| formula | theory | remark | result |
|---|---|---|---|
| single adatom of Ru on Mo(110) with one quarter of its top-layer sites taken by Ag | RPBE | not checked against measurements; the adatom is metastable, as it's lower once it enters or rearranges the surface; the added element's arrangement is assumed | ΔE_hop, easy direction 1.687 eV; exchange diffusion barrier with a surface atom 1.115 eV |
| single Nb adatom on a pseudomorphic monolayer Nb film on W(110) | r2SCAN+rVV10 | not checked against measurements; the added element's arrangement is assumed | ΔE_hop, easy direction 0.288 eV |
| a single Rh adatom on Ir(111) | r2SCAN+rVV10 | this method missed its lab check on barriers | ΔE_hop, easy direction 0.222 eV |
| single Rh adatom on the Ru(0001) surface | r2SCAN+rVV10 | this method missed its lab check on barriers | ΔE_hop, easy direction 0.399 eV |
| single Ru adatom on the Nb(110) surface | RPBE | the same calculation in r2SCAN+rVV10 missed its lab check on barriers | ΔE_hop, easy direction 0.476 eV |
| one Cu adatom on Cu(111) with substitutional Pb at x = 0.25 in the first atomic layer | RPBE | not checked against measurements; the added element's arrangement is assumed | ΔE_hop, easy direction 0.432 eV; exchange diffusion barrier with a surface atom 0.767 eV |
| homoepitaxial Zr adatom on Zr(0001) | DFT-PBEsol | the same calculation in r2SCAN+rVV10 missed its lab check on barriers | ΔE_hop, easy direction 0.066 eV |
| isolated Ru adatom on the bare TaC(100) surface | rev-vdW-DF2 | the same calculation in r2SCAN+rVV10 missed its lab check on barriers | ΔE_hop, easy direction 0.191 eV |
| single Mo adatom on the Rh(100) surface | RPBE | the same calculation in r2SCAN+rVV10 missed its lab check on barriers | ΔE_hop, easy direction 1.195 eV; exchange diffusion barrier with a surface atom 0.816 eV |
| single Cu adatom on monolayer WSe2 | r2SCAN+rVV10 | this method missed its lab check on barriers | ΔE_hop, easy direction 0.242 eV |
| single Nb atom adsorbed on a two-monolayer pseudomorphic Nb film on Ta(110) | r2SCAN+rVV10 | not checked against measurements; functionals disagree on its spin; the added element's arrangement is assumed | ΔE_hop, easy direction 0.237 eV |
| isolated C adatom on the bare TiN(100) surface | r2SCAN+rVV10 | this method missed its lab check on barriers | ΔE_hop, easy direction 1.536 eV |
| a single Mo adatom on Zn(0001) | DFT-PBEsol | the same calculation in r2SCAN+rVV10 missed its lab check on barriers; functionals disagree on its spin | ΔE_hop, easy direction 0.924 eV |
| O/W2N(001) (single adatom, clean surface, tetragonal β-Mo2N structure type) | rev-vdW-DF2 | the same calculation in r2SCAN+rVV10 missed its lab check on barriers; the surface is metastable, as it has a lower form | ΔE_hop, easy direction 0.510 eV; adatom migration barrier for hopping in the second most favourable direction 0.649 eV |
| single Mo adatom on the Co(10-10) surface | RPBE | the same calculation in r2SCAN+rVV10 missed its lab check on barriers; the saddle is unconfirmed; functionals disagree on its spin | ΔE_hop, easy direction 0.246 eV |
| adsorbed Ir monomer on graphene | rev-vdW-DF2 | the same calculation in r2SCAN+rVV10 missed its lab check on barriers | ΔE_hop, easy direction 0.037 eV |